Simulation summary

* cubic Ag3SO4F in P-43m, at 8 GPa: HISS (remark: without LO-TO splitting) highest zone-center phonon 1172 cm⁻¹